Formula & Space group & System & Theory & Remark & Result \\
\hline
reaction Ti(N(CH3)2)(NH2)* → Ti(N(CH3)2)* + NH2* on N/Ti-terminated TiN(100) & - & - & rev-vdW-DF2 & this method missed its lab check; the saddle has no imaginary mode on a rigid slab & energy barrier for the surface reaction from the adsorbed initial state 2.08 eV \\
C6H5O⁻ binding to [In(H2O)6]³⁺ in water (giving [In(C6H5O)(H2O)5]²⁺ + H2O) & - & ligand, in any protonation state: phenolate & ωB97M-V/C-PCM//B3LYP-D4 with no outer waters & the same calculation in ωB97M-V/SMD missed its lab check & decadic logarithm of the complexation constant at 25 °C 22.4 \\
gas-phase electron-impact dissociative ionization C2F5CH2OH + e⁻ → H⁺ + CF3CF2CH2O + 2e⁻ & - & parent molecule: 2,2,3,3,3-pentafluoro-1-propanol & B2GP-PLYP-D3(BJ)//ωB97X-D3(BJ) & this method's mean absolute error is over its lab check's limit & thermochemical threshold E_th(0 K) 18.02 eV \\
monoclinic HfO2 & P21/c, #14 & Al–H defect pair (Al_Hf–H_i), charge +1, spin 1/2, about C1 symmetry, nucleus: Hf with 7 O at 2.03 to 2.20 Å, 2.2 Å from the atom with the most spin & HSE06 & a lower, rearranged state exists & net spin within the atom's Voronoi cell -0.011 electrons; site-projected net spin of p character (PAW sphere) -0.001 electrons; d-projected spin magnetization within the atom's PAW sphere -0.010 electrons \\